## a regular Hf-O bond near the interface of orthorhombic Hf0.5Zr0.5O2(100) on amorphous SiO2, 0.2 Å into the orthorhombic Hf0.5Zr0.5O2 from interface 1, total charge 0, reaction: among the atoms of Hf-O + H2O, a step that breaks Hf-O, O-Si and O-H and forms O-H
DFT-r2SCAN results
remark: one path at one site in one model; a more direct path may be much lower; not checked against measurements
E$_{TS}$ − E$_{IS}$: 0.97 eV
activation energy of the reverse reaction: 0.75 eV

## an isolated pair of neutral O and Cl atoms, lowest electronic state found, head-on collision, by centre-of-mass energy
scalar-relativistic CCSD(T) results
remark: not checked against measurements
internuclear separation at closest approach for E = 1 eV: 1.232 Å
internuclear separation at closest approach for E = 3 eV: 1.179 Å
internuclear separation at closest approach for E = 10 eV: 1.070 Å
internuclear separation at closest approach for E = 30 eV: 0.926 Å
internuclear separation at closest approach for E = 100 eV: 0.739 Å
internuclear separation at closest approach for E = 300 eV: 0.543 Å

## reaction NHNH* → 2 NH* on N-terminated ε-TaN(10-11)
rev-vdW-DF2 results
remark: this method missed its lab check
E$_{a}$ from the adsorbed reactant: 0.92 eV
transition-state energy referenced to the vapour-phase reactant: -3.63 eV

## α-Al$_{2}$O$_{3}$ (0001), clean surface, ligand transfer O* + CF4 → O-CF3* + F*, which hands F to a top Al atom (originally bonded to 3 O), 1.37 nm² surface cell
HSE06-D3(BJ)//r²SCAN+rVV10 results
remark: not checked against measurements
reactant adsorption energy before reaction (negative means binding): -0.34 eV
E$_{rxn}$ at the lowest-energy site found, separated reactants → product: -1.44 eV

## Zr (P63/mmc), slip by 1/3[1-100] on (0001), under 3% compressive strain along the plane's normal, counting the work against that constant stress
LDA on r²SCAN geometries results
remark: not checked against measurements
unstable stacking energy, atoms relaxed only perpendicular to the fault plane: 202 mJ/m²
generalized stacking fault energy (GSFE) at the end of the slip path, relaxed only normal to the fault plane: 162 mJ/m²

## Cu_1 on clean TiC(100)
r²SCAN+rVV10 results
remark: this method missed its lab check on barriers
hopping barrier along the easiest diffusion direction: 0.197 eV

## silanol-terminated SiO$_{2}$(101) in the α-cristobalite structure, α$_{OH}$ = 4.9 OH/nm² (single silanols only), reaction O-Hf(NEt2)3* + H → O-Hf(NEt2)2(NEtCHMe)* + H2 (hydrogen abstraction by a radical; following O-H* + Hf(NEt2)4 → O-Hf(NEt2)3* + HNEt2; the grafted Hf is bonded to one O and one OH of the surface), 1.63 nm² surface cell
ωB97M-V//r²SCAN+rVV10 results
remark: not checked against measurements; no saddle was found
overall kinetic barrier for reaction and desorption (largest cumulative climb between any state and a later one): 0.06 eV

## decomposition of adsorbed CH$_{3}$N(C)CH$_{2}$C to adsorbed CH$_{3}$NC and adsorbed CH$_{2}$C on Al/Co-terminated CoAl(110)
optB88-vdW//rev-vdW-DF2 results
remark: not checked against measurements
ΔE$_{rxn}$ (species adsorbed separately): -0.20 eV

## β-Si3N4(0001) with 6.0 NH2 and 6.0 NH per nm², band of the symmetric N-H stretch of weakly hydrogen-bonded NH2 bonded to Hf and Si (one mode per cell) at the reacting site after the step N-HfCl3* + NH3 → N-HfCl2(NH2)* + HCl (earlier: HfCl4 binds at N-H and loses Cl as HCl), 1.5 nm² cell
DFT-PBEsol results
remark: not checked against measurements; the product may have lower forms; rough, from few k-points
per-cell infrared absorption intensity summed over x and y in the surface plane: 83 km/mol

## the transition state of the gas-phase ligand exchange Al(CH3CH(CH3)O)(CH3)2 + Si2H6 → AlH(CH3CH(CH3)O)(CH3) + CH3SiH2SiH3, singlet path
ωB97X-D3(BJ) results
magnitude of the imaginary vibrational frequency: 349 cm-1
d(Al–Si) of the additional bond between the reactants: 2.59 Å
bond order (Mayer) of the additional Al···Si bonding interaction between the reactants: 0.29
Hirshfeld group charge Q of the atoms originating from the first reactant: 0.07 e

## non-crystalline In-Zn oxide of metal composition In:Zn = 1:3, O atom (bonded to 1 In and 2 Zn; 2.80 Å from the defect) at interstitial H (charge -1; as H on metal; nearest metals Zn at 1.8 Å, Zn at 1.9 Å, In at 2.1 Å, Zn at 2.9 Å and Zn at 3.0 Å)
HSE06 on r²SCAN geometries results
remark: such values missed their lab check; a learned potential made the glass; usually not the lowest form at this charge
NQCC C_Q for ¹⁷O: 4.19 MHz

## bare Ru(0001), reaction Hf(MeCp)2Me(OMe) → C14H19HfO* + H* (by C-H scission; Hf(MeCp)2Me(OMe) = methoxo(methyl)bis(methylcyclopentadienyl)hafnium) at a full inhibitor layer of butanal (bound by butanal → C4H7O* + ½ H2; 3.8 per nm²), 1.57 nm² cell, gas at 10 Pa
transition-state theory on rev-vdW-DF2//r²SCAN+rVV10 results
remark: not checked against measurements; a product has no bond to the surface, and might desorb; assumes that the H is carried off; the inhibitors move aside, over an unknown barrier; with estimated vibrations
log10 of the net turnover frequency in s⁻¹ at 150 °C, neglecting competing reactions: -14.9
log10 of the net turnover frequency in s⁻¹ at 250 °C, neglecting competing reactions: -12.9
log10 of the net turnover frequency in s⁻¹ at 350 °C, neglecting competing reactions: -11.5

## star-C4 adsorbed on Al/Ir-terminated IrAl(110), star-C4: three bare carbon atoms around a fourth
rev-vdW-DF2 results
remark: this method missed its lab check
formation energy relative to CH$_{4}$(g) and H$_{2}$(g): 9.22 eV

## surface reaction NH$_{2}$_ads → NH_ads + H_ads on single-crystal Mo(321)
harmonic transition-state theory on optB88-vdW//rev-vdW-DF2 results
remark: the same calculation in rev-vdW-DF2 missed its lab check on barriers
log10 of the forward rate constant in s⁻¹ at 200 °C: 2.7
log10 of the forward rate constant in s⁻¹ at 300 °C: 4.5
log10 of the forward rate constant in s⁻¹ at 400 °C: 5.8
log10 of the reverse rate coefficient in s⁻¹ per surface site at 300 °C, for unit coverages of the reacting species: 0.1

## silicon (Fd$\bar{3}$m), periodically ordered alloy containing 1 In_Si per 16 Si lattice sites, cell formula Si$_{15}$In, SG F$\bar{4}$3m, charge 0, shear plane (111), shear direction [11$\bar{2}$], other σ$_{ij}$ = 0
DFT-r2SCAN results
interatomic distance of the most elongated Si-In neighbor pair at 17.5% applied shear strain: 2.545 Å
interatomic distance of the most elongated Si-In neighbor pair at 21% applied shear strain: 2.561 Å
interatomic distance of the most elongated Si-In neighbor pair at 24.5% applied shear strain: 2.578 Å
interatomic distance of the most elongated Si-In neighbor pair at 28% applied shear strain: 2.594 Å
interatomic distance of the most elongated Si-In neighbor pair at 31.5% applied shear strain: 2.610 Å
interatomic distance of the most elongated Si-In neighbor pair at 35% applied shear strain: 2.625 Å

## removal of one iodine atom from an isolated AlHI$_{2}$ molecule to leave AlHI
CCSD(T)//ωB97X-D3(BJ) results
remark: not checked against measurements
bond dissociation energy at 0 K: 3.45 eV

## one Cu ad-atom on Cu(111), θ_I = 1/4
transition-state theory on r²SCAN+rVV10 results
remark: not checked against measurements; the added element's arrangement is assumed; only a scale, as the barrier is under 3 kT
hopping rate per path in the easiest direction at 400 °C: 2.1e+11 s⁻¹

## gas-phase ion-pair formation e⁻ + InCl2(NMe3) → InCl(NMe3)⁺ + Cl⁻ + e⁻
B2GP-PLYP-D3(BJ)//ωB97X-D3(BJ) results
remark: not checked against measurements
thermodynamic energy threshold E$_{thr}$ at 0 K: 6.58 eV

## the aqueous equilibrium [Si(C2O4)(OH)3]⁻ + H2O ⇌ [Si(C2O4)(OH)4]²⁻ + H⁺, ligand, in any protonation state: oxalate
PBE0-D3(BJ)/SMD//B3LYP-D4 with 12 explicit outer waters results
remark: the same calculation in ωB97M-V/SMD missed its lab check; the method's mean absolute error on like measurements is 2.2 log units
acid dissociation exponent at 25 °C: 8.8

## aqueous species ZnF$_{2}$(OH)(H$_{2}$O)⁻, tetrahedral coordination, spin singlet
B3LYP-D4/C-PCM with no outer waters results
O–H bond length for the most positively charged H: 0.972 Å
zero-point energy: 101.6 kJ mol⁻¹
coordination number of the Zn center: 4

## gas-phase dissociation MoCl2(PMe3)2 → MoCl2(PMe3) + PMe3
ωB97M-V//ωB97X-D3(BJ) results
remark: not checked against measurements; a ground state's spin is unsure
bond dissociation energy at 0 K: 1.49 eV

## InGaZnO$_{4}$ in a low-density amorphous state at 4.75 g/cm³, O atom (bonded to 1 In, 1 Ga and 2 Zn; 2.70 Å from the defect) at interstitial H (charge -1; as H on metal; nearest metals Zn at 1.6 Å, In at 2.1 Å, Zn at 2.1 Å, Ga at 3.0 Å and In at 3.2 Å)
HSE06 on r²SCAN geometries results
remark: such values missed their lab check; a learned potential made the glass; usually not the lowest form at this charge
NQCC C_Q for ¹⁷O: 3.07 MHz

## AlClI* → AlI* + Cl* on Al/Rh-terminated RhAl(110)
rev-vdW-DF2 results
remark: a lower path, on which other bonds change too, may exist
r(Al···Cl) of the scissile bond in the transition structure: 2.69 Å
magnitude of the imaginary frequency at the transition state in the rigid-slab approximation: 49 cm-1
net charge on the adsorbate at the saddle point (Bader partitioning): 0.30 e
E$_{ZPE}$(TS) − E$_{ZPE}$(IS): -0.01 eV

## AlN(0001) with a mixed 3:1 OH:H$_{2}$O termination covering all outermost Al atoms, etch step *Al + *OH + HF(g) + HF(g) → *Al-F + HF(g) + H2O(g) (HF turning OH into H2O, with a second HF as the proton's relay), 1.00 nm² surface cell
r²SCAN+rVV10 results
remark: other bonds change too; the polar slab has an unscreened field; the surface is metastable, as it has a lower form
Al-F distance in the product between the atoms that were meant to bond: 3.36 Å